| compound | system | method | remark | core-level Cu 2p3/2 binding energy (from the Fermi level, calibrated to one measured line) [eV] | core-level Cu 2p3/2 binding-energy shift (relative to the substrate's own line) [eV] |
|---|---|---|---|---|---|
| pristine copper (111) substrate | surface Cu atom (bonded to 9 Cu, and to O of the adsorbate; 0.1 Å above the adsorbate-free surface's top heavy atom; one of 2 alike) beside intact adsorbed MoO2Cl2, adsorbed at an areal density of 1.14/nm² | RPBE ΔSCF on r2SCAN+rVV10 geometries | its lab check passed, but had no case like this; partly dissociated, with a bond stretched by over 18%; at best metastable, as a reacted form is lower | 932.56 | -0.25 |